compound & system & theory & remark & result \\
\hline
(101)-oriented alpha-cristobalite SiO$_{2}$ with a silanol number of 4.9 OH/nm2 (all single silanols) & reaction O-Si(SiCl3)Cl2* + H2 → O-SiH(SiCl3)Cl* + HCl (co-reactant's ligand exchange; following O-H* + Si2Cl6 → O-Si(SiCl3)Cl2* + HCl; the grafted Si is bonded to one O of the surface; SiCl3 = trichlorosilyl), computational cell spanning 1.63 nm^2 & rev-vdW-DF2//r²SCAN+rVV10 & r2SCAN+rVV10 missed its lab check on barriers & E(TS) − E(adsorbed reactants) 1.93 eV; ΔE‡ relative to separated reactants 1.85 eV; activation barrier for the reverse reaction, starting from the adsorbed products 1.12 eV; overall activation energy (maximum energy increase from any state to any later state, including desorption) 1.93 eV \\
β-Si$_{3}$N$_{4}$ (0001) surface with NH$_{2}$ and NH densities of 6.0 and 6.0 nm⁻², respectively & reaction N-H* + VOCl3 → N-VOCl2* + HCl (first ligand exchange), 1.50 nm² simulation cell & rev-vdW-DF2//r²SCAN+rVV10 & r2SCAN+rVV10 missed its lab check on barriers & surface reaction barrier from the adsorbed reactant, E$_{act}$ 0.47 eV; apparent activation energy (TS relative to the separated reactants) -0.39 eV; E$_{a}$,rev (from adsorbed products) 0.34 eV; overall activation energy, largest rise from any state to a later one, with desorption included 0.51 eV \\
Si(100)-(2×1), with one H on each dimer atom & reaction Si-H* + SiH3Me → Si-SiH2Me* + H2 (ligand exchange on a hydrogen-ended surface), 1.18 nm² cell & HSE06-D3(BJ)//r²SCAN+rVV10 & not checked against measurements; a lower path may exist & E(TS) − E(adsorbed reactants) 2.39 eV; ΔE‡ relative to separated reactants 2.06 eV; overall activation energy (maximum energy increase from any state to any later state, including desorption) 2.39 eV \\
2×1-reconstructed Ge(100) with SH and H sharing each dimer and no alternation of the SH side along the row & reaction S-H* + SiH3(NiPr2) → S-SiH3* + HNiPr2 (first ligand exchange), 1.28 nm² simulation cell & ωB97M-V//r²SCAN+rVV10 & r2SCAN+rVV10 missed its lab check on barriers & surface reaction barrier from the adsorbed reactant, E$_{act}$ 0.51 eV; apparent activation energy (TS relative to the separated reactants) -0.13 eV; E$_{a}$,rev (from adsorbed products) 0.94 eV; overall activation energy, largest rise from any state to a later one, with desorption included 0.53 eV \\
NH$_{2}$/H-terminated AlN(10-10) (one NH$_{2}$ per surface Al, one H per surface N) & reaction N-AlMeCl* + NH2 → N-AlCl(NH2)* + Me (ligand's substitution by a radical; following N-H* + AlMe2Cl → N-AlMeCl* + CH4; the grafted Al is bonded to one N and one NH2 of the surface), computational cell spanning 0.93 nm^2 & rev-vdW-DF2//r²SCAN+rVV10 & not checked against measurements & E(TS) − E(adsorbed reactants) 0.70 eV; ΔE‡ relative to separated reactants 0.49 eV; activation barrier for the reverse reaction, starting from the adsorbed products 1.84 eV \\
hydroxylated monoclinic HfO$_{2}$ (-111) with terminal and bridging OH densities of 2.3 and 2.3 nm⁻² respectively & reaction O-H* + TiI4 → O-TiI3* + HI (first ligand exchange), computational cell spanning 1.31 nm^2 & HSE06-D3(BJ)//r²SCAN+rVV10 & r2SCAN+rVV10 missed its lab check on barriers; a lower path may exist & activation barrier from an intermediate 1.08 eV; ΔE‡ relative to separated reactants -2.00 eV; reverse barrier from an intermediate 1.44 eV; overall activation energy (maximum energy increase from any state to any later state, including desorption) 1.36 eV \\
Si0.5Ge0.5(100)-(2×1), with one F on each dimer atom & etch step F2(g) → F (on a further Si and a further Ge) + F (on a further Si), with the surface's Si-Ge parted (the first reaction of F2 near the Si-Ge dimer bond of (*GeF)(*Si)2SiF), near the site: one Ge that starts bonded to F at 1.75, Si at 2.40, Si at 2.47 and Ge at 2.44 Å, 1.22 nm² cell & RPBE//r²SCAN+rVV10 & r2SCAN+rVV10 missed its lab check on barriers; another bond may react more easily; one random arrangement of the alloy & E(TS) − E(adsorbed reactants) 0.08 eV; E(TS) − E(separated reactants) 0.35 eV; reverse barrier 5.05 eV; ΔE‡_overall (maximum of E$_{j}$ − E$_{i}$ with state j after state i) 0.35 eV \\